Computed values

We ran DFT (r2SCAN) on LaRh (Cmcm, orthorhombic) and found that its electrons per atom (filled shells, La 5d) is 2.1, its band centre from the Fermi level (filled shells, La 5d) is -2.07 eV, its electrons per atom (filled shells, La 4f) is 0.2, its band centre from the Fermi level (filled shells, La 4f) is -1.65 eV, its electrons per atom (filled shells, Rh 4d) is 8.4 and its band centre from the Fermi level (filled shells, Rh 4d) is -2.06 eV.
When LaPd8Al4 (I4/mmm) is calculated with DFT (r2SCAN), the electrons per atom (filled shells, La 5d) is 2.1, the band centre from the Fermi level (filled shells, La 5d) is -3.11 eV, the electrons per atom (filled shells, La 4f) is 0.2, the band centre from the Fermi level (filled shells, La 4f) is -2.40 eV, the electrons per atom (filled shells, Pd 4d) is 9.3 and the band centre from the Fermi level (filled shells, Pd 4d) is -3.26 eV.
We ran DFT (r2SCAN) on Pd5AuIn4 (P4/mmm, tetragonal) and found that its electrons per atom (filled shells, Pd 4d) is 9.4, its band centre from the Fermi level (filled shells, Pd 4d) is -3.18 eV, its electrons per atom (filled shells, Au 5d) is 9.7, its band centre from the Fermi level (filled shells, Au 5d) is -4.22 eV, its electrons per atom (filled shells, In 5s) is 1.0 and its band centre from the Fermi level (filled shells, In 5s) is -6.81 eV.
We ran r2SCAN+rVV10 on C16H19NO3S (P1) and found that its electrons per atom (filled shells, N 2p) is 3.4, its band centre from the valence band top (filled shells, N 2p) is -5.00 eV, its electrons per atom (filled shells, S 3p) is 3.9 and its band centre from the valence band top (filled shells, S 3p) is -2.67 eV.
We ran DFT (r2SCAN) on La3Co2 (R-3c, rhombohedral) and found that its electrons per atom (filled shells, La 5d) is 2.3, its band centre from the Fermi level (filled shells, La 5d) is -1.72 eV, its electrons per atom (filled shells, La 4f) is 0.2, its band centre from the Fermi level (filled shells, La 4f) is -1.31 eV, its electrons per atom (filled shells, Co 3d) is 8.0 and its band centre from the Fermi level (filled shells, Co 3d) is -1.45 eV.
We ran DFT (r2SCAN) on La2YAlC (P4/mmm, tetragonal) and found that its electrons per atom (filled shells, C 2p) is 3.2 and its band centre from the Fermi level (filled shells, C 2p) is -1.75 eV.
We ran DFT (r2SCAN) on Mg7PtGe2 (P3m1) and found that its electrons per atom (filled shells, Pt 5d) is 9.5, its band centre from the Fermi level (filled shells, Pt 5d) is -3.47 eV, its electrons per atom (filled shells, Ge 4s) is 1.7, its band centre from the Fermi level (filled shells, Ge 4s) is -8.57 eV, its electrons per atom (filled shells, Ge 4p) is 4.5 and its band centre from the Fermi level (filled shells, Ge 4p) is -2.40 eV.
We ran DFT (r2SCAN) on La2NiPN (P2_1/m, monoclinic) and found that its electrons per atom (filled shells, P 3p) is 3.9, its band centre from the Fermi level (filled shells, P 3p) is -3.11 eV, its electrons per atom (filled shells, N 2p) is 4.0 and its band centre from the Fermi level (filled shells, N 2p) is -3.39 eV.
We ran r2SCAN+rVV10 on C14H10Br2Cu2N4 (C2/c, monoclinic) and found that its electrons per atom (filled shells, H 1s) is 0.6, its band centre from the valence band top (filled shells, H 1s) is -7.20 eV, its electrons per atom (filled shells, Br 4p) is 5.6 and its band centre from the valence band top (filled shells, Br 4p) is -3.22 eV.
We ran DFT (r2SCAN) on CuSeO4 (Pnma, orthorhombic) and found that its electrons per atom (filled shells, Cu 3d) is 9.2, its band centre from the valence band top (filled shells, Cu 3d) is -2.06 eV, its electrons per atom (filled shells, Se 4p) is 1.4, its band centre from the valence band top (filled shells, Se 4p) is -6.54 eV, its electrons per atom (filled shells, O 2p) is 4.9 and its band centre from the valence band top (filled shells, O 2p) is -3.57 eV.
When Ti6MoBi2 (P-62m) is calculated with DFT (r2SCAN), the electrons per atom (filled shells, Ti 3d) is 2.9, the band centre from the Fermi level (filled shells, Ti 3d) is -1.52 eV, the electrons per atom (filled shells, Mo 4d) is 5.5, the band centre from the Fermi level (filled shells, Mo 4d) is -2.35 eV, the electrons per atom (filled shells, Bi 6s) is 1.6 and the band centre from the Fermi level (filled shells, Bi 6s) is -11.98 eV.
When K2SiS3 (C2/m, monoclinic) is calculated with r2SCAN+rVV10, the electrons per atom (filled shells, K 3p) is 6.0, the band centre from the valence band top (filled shells, K 3p) is -12.76 eV, the electrons per atom (filled shells, Si 3p) is 2.2, the electrons per atom (filled shells, S 3p) is 4.9 and the band centre from the valence band top (filled shells, S 3p) is -1.71 eV.
We ran DFT (r2SCAN) on MgHfNiPt (F-43m, cubic) and found that its electrons per atom (filled shells, Hf 5d) is 3.3, its band centre from the Fermi level (filled shells, Hf 5d) is -2.98 eV, its electrons per atom (filled shells, Ni 3d) is 8.9, its band centre from the Fermi level (filled shells, Ni 3d) is -1.95 eV, its electrons per atom (filled shells, Pt 5d) is 9.0 and its band centre from the Fermi level (filled shells, Pt 5d) is -4.20 eV.
When CoNiCuAl (F-43m) is calculated with DFT (r2SCAN), the electrons per atom (filled shells, Al 3p) is 2.7 and the band centre from the Fermi level (filled shells, Al 3p) is -3.95 eV.
We ran DFT (r2SCAN) on NiAl (Pmmn, orthorhombic) and found that its electrons per atom (filled shells, Ni 3d) is 9.0, its band centre from the Fermi level (filled shells, Ni 3d) is -2.33 eV, its electrons per atom (filled shells, Al 3p) is 2.4 and its band centre from the Fermi level (filled shells, Al 3p) is -4.51 eV.
When MnScInBr6 (P312, trigonal) is calculated with r2SCAN+U+rVV10, the electrons per atom (filled shells, Mn 3d) is 5.2, the band centre from the valence band top (filled shells, Mn 3d) is -3.91 eV, the electrons per atom (filled shells, Sc 3d) is 1.5, the electrons per atom (filled shells, In 5s) is 1.9, the band centre from the valence band top (filled shells, In 5s) is -2.32 eV and the electrons per atom (filled shells, In 5p) is 0.8.
When BaAg2In4 (Cmmm) is calculated with DFT (r2SCAN), the electrons per atom (filled shells, In 5p) is 2.0 and the band centre from the Fermi level (filled shells, In 5p) is -3.18 eV.
We ran r2SCAN+rVV10 on CsNaPaCl6 (P-31c, trigonal) and found that its electrons per atom (filled shells, Cs 5p) is 6.0, its band centre from the valence band top (filled shells, Cs 5p) is -8.65 eV, its electrons per atom (filled shells, Pa 6d) is 2.1, its electrons per atom (filled shells, Pa 5f) is 1.8, its band centre from the valence band top (filled shells, Pa 5f) is -1.63 eV and its electrons per atom (filled shells, Cl 3p) is 5.4.
When YMg11Rh (C2/m, monoclinic) is calculated with DFT (r2SCAN), the electrons per atom (filled shells, Y 4d) is 2.6, the band centre from the Fermi level (filled shells, Y 4d) is -1.20 eV, the electrons per atom (filled shells, Rh 4d) is 9.0 and the band centre from the Fermi level (filled shells, Rh 4d) is -2.03 eV.
When RbNaTeF6 (P312, trigonal) is calculated with DFT (r2SCAN), the electrons per atom (filled shells, F 2p) is 5.7 and the band centre from the valence band top (filled shells, F 2p) is -3.64 eV.
When C13H13AgN4O4S (P-1, triclinic) is calculated with r2SCAN+rVV10, the electrons per atom (filled shells, N 2p) is 3.1, the band centre from the valence band top (filled shells, N 2p) is -6.05 eV, the electrons per atom (filled shells, H 1s) is 0.6, the band centre from the valence band top (filled shells, H 1s) is -6.30 eV, the electrons per atom (filled shells, S 3p) is 3.8 and the band centre from the valence band top (filled shells, S 3p) is -3.67 eV.
When Y6PdTe2 (Pnma) is calculated with r2SCAN+rVV10, the electrons per atom (filled shells, Te 5p) is 4.5 and the band centre from the Fermi level (filled shells, Te 5p) is -4.23 eV.
We ran DFT (r2SCAN) on SmPd2Ga (Pnma) and found that its electrons per atom (filled shells, Ga 4p) is 2.3 and its band centre from the Fermi level (filled shells, Ga 4p) is -2.82 eV.
We ran DFT (r2SCAN) on La4PdAu (P4/mcc, tetragonal) and found that its electrons per atom (filled shells, La 5d) is 2.2, its band centre from the Fermi level (filled shells, La 5d) is -1.31 eV, its electrons per atom (filled shells, La 4f) is 0.1, its band centre from the Fermi level (filled shells, La 4f) is -1.42 eV, its electrons per atom (filled shells, Pd 4d) is 9.2 and its band centre from the Fermi level (filled shells, Pd 4d) is -3.31 eV.